Simulation summary

When the reaction Ru(MeCp)2(g) + 10/3 HCHO(g) → Ru(s) + 6 C2H2(g) + 10/3 CO(g) + 13/3 H2(g) is calculated with rev-vdW-DF2 (remark: this method missed its lab check, putting depositions too far uphill), the ZPE-uncorrected reaction energy (electronic energies only) is 15.53 eV, the reaction free energy at 200 °C with each gas at 1 bar is 7.50 eV, the reaction free energy at 300 °C with each gas at 1 bar is 6.10 eV and the reaction free energy at 400 °C with each gas at 1 bar is 4.69 eV.
We ran rev-vdW-DF2 on molybdenum growth via MoCl5(gas) + 5/3 (CH3)3CNH2(gas) → Mo(solid) + 5/3 CH3C(CH2)CH3(gas) + 5/6 N2(gas) + 5 HCl(gas) (remark: this method missed its lab check, putting depositions too far uphill) and found that its ZPE-uncorrected reaction energy (electronic energies only) is 3.23 eV, its reaction free energy at 200 °C with each gas at 1 bar is -0.66 eV, its reaction free energy at 300 °C with each gas at 1 bar is -1.33 eV and its reaction free energy at 400 °C with each gas at 1 bar is -2.00 eV.